rev-vdW-DF2 run on reaction Zr(CH3)Br3* → ZrBr3* + CH3* on Al-terminated D0₂₃-ZrAl3(110) (remark: this method missed its lab check; the saddle has no imaginary mode on a rigid slab) finished: activation barrier from the adsorbed reactant = 0.64 eV
rev-vdW-DF2 run on the reaction SiHBr3* → SiHBr2* + Br* on W(110) (remark: this method missed its lab check; it probably has a faster way to split) finished: activation barrier from the adsorbed reactant = 0.03 eV, energy of the transition state relative to the gas-phase reactant = -0.90 eV
r2SCAN+rVV10//rev-vdW-DF2 run on H2* → 2 H* on CO-precovered Ir(111) (7.8 CO/nm²), surface cell area 1.03 nm² (remark: the same calculation in rev-vdW-DF2 missed its lab check on clean surfaces' barriers; DFT didn't follow the whole path) finished: activation barrier from the adsorbed reactant = 0.05 eV, reverse activation barrier from the separately adsorbed products = 1.02 eV, energy of the transition state relative to the gas-phase reactant = 0.02 eV
rev-vdW-DF2 run on reaction Ti(N(CH3)2)3(Cp)* → Ti(cyclo[CCHCHCHCH])(N(CH3)2)3* + H* on Si-terminated C54-TiSi2(111) (remark: this method missed its lab check) finished: activation barrier from the adsorbed reactant = 1.04 eV, energy of the transition state relative to the gas-phase reactant = -0.19 eV
RPBE//rev-vdW-DF2 run on reaction Rh(EtCp)(chd)* → Rh(cyclo[CH2CHCHCHCHCH])(EtCp)* + H* on Rh(211), chd: 1,3-cyclohexadiene (remark: an adsorbate's ring lies on the surface, and has nearly left its metal; further bonds break past the saddle) finished: activation barrier from the adsorbed reactant = 0.62 eV
RPBE//rev-vdW-DF2 run on reaction Ru(acac)2(CO)2* → Ru(CH3C(O)CC(CH3)O)(acac)(CO)2* + H* on Al-terminated RuAl(100) precovered with 4.3 C2H5 per nm², 1.61 nm² cell, acac: acetylacetonate (remark: the reactant is unbound in this method, so this means little) finished: activation barrier from the adsorbed reactant = 0.55 eV
optB88-vdW//rev-vdW-DF2 run on elementary step CH3C(CH)CH* → CH3C(C)CH* + H* on the Al/Cu-terminated θ-CuAl2(101) surface (remark: the same calculation in rev-vdW-DF2 missed its lab check; the surface itself rearranges) finished: activation barrier from the adsorbed reactant = 1.34 eV
optB88-vdW//rev-vdW-DF2 run on the reaction Ta((CH3)3CNH2)(NH)* → Ta(NH)* + (CH3)3CNH2* on N-terminated ε-TaN(10-11) (remark: the same calculation in rev-vdW-DF2 missed its lab check) finished: activation barrier from the adsorbed reactant = 1.17 eV
optB88-vdW//rev-vdW-DF2 run on the reaction CH3CH2OH* → CH2CH2OH* + H* on Ru(0001) precovered with 9.8 O per nm², 1.02 nm² cell (remark: the same calculation in rev-vdW-DF2 missed its lab check on clean surfaces' barriers) finished: activation barrier from the adsorbed reactant = 1.07 eV, reverse activation barrier from the separately adsorbed products = 0.31 eV, energy of the transition state less that on the clean surface, both relative to the gas = -0.01 eV
rev-vdW-DF2 run on reaction Mo((CH3)3CN)2(N(CH3)2)2* → Mo(CH3C(CH2)(CH3)N)((CH3)3CN)(N(CH3)2)2* + H* on Si-terminated tetragonal MoSi2(112) precovered with 3.6 I per nm², surface cell area 1.65 nm² (remark: this method missed its lab check on clean surfaces' barriers; the barrier may be too high, as the path starts above the reactants' lowest state) finished: activation barrier from the adsorbed reactant = 2.00 eV
rev-vdW-DF2 run on N2H4* dissociation to 2 NH2* on the Mo(110) surface covered with 12.5 CO per nm², surface cell area 1.12 nm² (remark: this method missed its lab check on clean surfaces' barriers) finished: activation barrier from the adsorbed reactant = 1.32 eV, reverse activation barrier from the separately adsorbed products = 2.75 eV, energy of the transition state less that on the clean surface, both relative to the gas = 1.11 eV
RPBE//rev-vdW-DF2 run on surface reaction SiF3CH3_ads → SiF2CH3_ads + F_ads on CoSi2(110), Co/Si termination (remark: the reactant is unbound in this method, so this means little) finished: activation barrier from the adsorbed reactant = 1.42 eV
r2SCAN+rVV10//rev-vdW-DF2 run on reaction Ni(dmap)2* → Ni(CH3N(CH3)CHCH(CH3)O)(dmap)* + H* on Ni/Si-terminated NiSi(111) precovered with 7.8 Ni per nm², 1.54 nm² cell, dmap: 1-dimethylamino-2-propoxide (remark: the same calculation in rev-vdW-DF2 missed its lab check on clean surfaces' barriers) finished: activation barrier from the adsorbed reactant = 1.45 eV, energy of the transition state relative to the gas-phase reactant = -2.18 eV
r2SCAN+rVV10//rev-vdW-DF2 run on HCl* dissociation to Cl* + H* on Si-terminated Mo3Si(110) at a preadsorbed O density of 11.8 nm⁻², surface cell area 1.35 nm² (remark: the same calculation in rev-vdW-DF2 missed its lab check on clean surfaces' barriers; the surface itself rearranges; an adsorbed state may be short-lived; the layer has a lower arrangement that the search missed) finished: activation barrier from the adsorbed reactant = 0.71 eV
RPBE//rev-vdW-DF2 run on the reaction TiI* → Ti* + I* on Al-terminated Al3Ti(110) precovered with 10.7 C per nm², 1.4 nm² cell (remark: the surface itself rearranges; the layer has a lower arrangement that the search missed; may include a further rebuilding of the surface) finished: activation barrier from the adsorbed reactant = 0.23 eV
r2SCAN+rVV10//rev-vdW-DF2 run on SiClF* scission to SiCl* + F* on Si-terminated ZrSi2 (021) (axis convention c < a < b) (remark: the same calculation in rev-vdW-DF2 missed its lab check) finished: activation barrier from the adsorbed reactant = 0.77 eV
RPBE//rev-vdW-DF2 run on the reaction AlCpI2* → AlI2* + (Cp)* on Al/Cu-terminated η2-CuAl(001) (axes b < c < a) (remark: an adsorbate's ring lies on the surface, and has nearly left its metal) finished: activation barrier from the adsorbed reactant = 1.03 eV
rev-vdW-DF2 run on elementary step SiH3OCH(CH3)2* → CH3CH(CH3)O* + SiH3* on Ti5Si3(0001) with mixed Si/Ti termination (remark: this method missed its lab check; the program warned about an electronic state; the barrier may be too low, as DFT didn't follow the whole path; it probably has a faster way to split) finished: activation barrier from the adsorbed reactant = 0.29 eV, energy of the transition state relative to the gas-phase reactant = -2.68 eV
r2SCAN+rVV10//rev-vdW-DF2 run on I elimination from adsorbed SiH2I2 to adsorbed SiH2I on Si-terminated NbSi2(10-12) already carrying 5.2 I/nm², surface cell area 1.53 nm² (remark: the same calculation in rev-vdW-DF2 missed its lab check on clean surfaces' barriers; the surface itself rearranges; a lower path, on which other bonds change too, may exist) finished: activation barrier from the adsorbed reactant = 1.24 eV
optB88-vdW//rev-vdW-DF2 run on reaction Mo(HN(CH3)2)(N(CH3)2)2(NH2)* → Mo(N(CH3)2)2(NH2)* + HN(CH3)2* on Mo/N-terminated β-Mo2N(001) (remark: the same calculation in rev-vdW-DF2 missed its lab check; the program warned about an electronic state; only an estimate, as no saddle converged) finished: activation barrier from the adsorbed reactant = 0.82 eV
rev-vdW-DF2 run on elementary step CH2CHCH2* → CH2CCH2* + H* on the Si termination of NiSi2(111) at 15.6 nm⁻² Ni precoverage, surface cell area 1.15 nm² (remark: this method missed its lab check on clean surfaces' barriers) finished: activation barrier from the adsorbed reactant = 1.04 eV, reverse activation barrier from the separately adsorbed products = 0.15 eV, energy of the transition state less that on the clean surface, both relative to the gas = -0.09 eV
optB88-vdW//rev-vdW-DF2 run on reaction Ni(CH2CHCH2)(Cp)* → Ni(cyclo[CCHCHCHCH])(CH2CHCH2)* + H* on Ni-terminated δ-Ni2Si(100) (axes b < a < c) precovered with 22.9 Ni per nm², surface cell area 1.05 nm² (remark: the same calculation in rev-vdW-DF2 missed its lab check on clean surfaces' barriers; an adsorbate's ring lies on the surface, and has nearly left its metal; an adsorbed state may be short-lived; the program warned about an electronic state) finished: activation barrier from the adsorbed reactant = 0.77 eV
optB88-vdW//rev-vdW-DF2 run on reaction cyclo[C(CHC)CCHCHCH]* → cyclo[CCCHCHCH]* + CHC* on Al-terminated Ni2Al3(10-11) (remark: the same calculation in rev-vdW-DF2 missed its lab check) finished: activation barrier from the adsorbed reactant = 1.65 eV
RPBE//rev-vdW-DF2 run on reaction Ni(dmap)2* → Ni(dmap)* + dmap* on Al/Ni-terminated NiAl(110) precovered with 4.9 C2H5 per nm², 1.64 nm² cell, dmap: 1-dimethylamino-2-propoxide (remark: the layer rearranges into a higher form than its reference, and a lower one may exist; the saddle is mainly another motion than the bond's breaking; DFT didn't follow the whole path; the reactant is unbound in this method, so this means little) finished: activation barrier from the adsorbed reactant = 2.42 eV
rev-vdW-DF2 run on the reaction CF2* → CF* + F* on Pt(111) (remark: this method missed its lab check) finished: activation barrier from the adsorbed reactant = 0.77 eV
RPBE//rev-vdW-DF2 run on reaction Co(Me-amd)2* → Co(CH3NC(CH3)NCH2)(Me-amd)* + H* on Co/Si-terminated CoSi(100) precovered with 14.1 Si per nm², 1.56 nm² cell, Me-amd: N,N'-dimethylacetamidinate (remark: the surface itself rearranges) finished: activation barrier from the adsorbed reactant = 1.66 eV, energy of the transition state relative to the gas-phase reactant = -0.52 eV
r2SCAN+rVV10//rev-vdW-DF2 run on cyclo[C(CH3)N(CH3)SiHN(CH3)]* → SiHN(C(CH3)(NCH3))(CH3)* on Co(0001) (remark: the same calculation in rev-vdW-DF2 missed its lab check; DFT didn't follow the whole path) finished: activation barrier from the adsorbed reactant = 0.06 eV
RPBE//rev-vdW-DF2 run on reaction Sc(Me-amd)3* → Sc(Me-amd)2* + Me-amd* on Al/Sc-terminated Al3Sc(111) precovered with 3.4 C2H5 per nm², 2.03 nm² cell, Me-amd: N,N'-dimethylacetamidinate (remark: the saddle has no imaginary mode on a rigid slab; the reactant is unbound in this method, so this means little) finished: activation barrier from the adsorbed reactant = 0.59 eV
r2SCAN+rVV10//rev-vdW-DF2 run on dissociative step HfF → Hf + F with all species adsorbed on Hf/N-terminated HfN(100) (remark: the same calculation in rev-vdW-DF2 missed its lab check) finished: activation barrier from the adsorbed reactant = 1.26 eV
rev-vdW-DF2 run on dissociation of adsorbed SiH3N(CH3)2 into adsorbed N(CH3)2 and SiH3 on Si-terminated TaSi2(10-12) with 7.9 preadsorbed Cl atoms per nm², surface cell area 1.53 nm² (remark: this method missed its lab check on clean surfaces' barriers; the surface itself rearranges; the layer rearranges into a higher form than its reference, and a lower one may exist; an adsorbed state may be short-lived; it may split as it lands; the layer has a lower arrangement that the search missed; may include a further rebuilding of the surface) finished: activation barrier from the adsorbed reactant = 0.63 eV
r2SCAN+rVV10//rev-vdW-DF2 run on surface reaction SiFCH3_ads → CH3_ads + SiF_ads on Mo5Si3(110), Si termination (remark: the same calculation in rev-vdW-DF2 missed its lab check) finished: activation barrier from the adsorbed reactant = 1.56 eV
RPBE//rev-vdW-DF2 run on SiCl2CH3* → CH3* + SiCl2* on the Sc/Si-terminated ScSi(010) surface (lattice parameters c < a < b) (remark: only an estimate, as no saddle converged) finished: activation barrier from the adsorbed reactant = 0.82 eV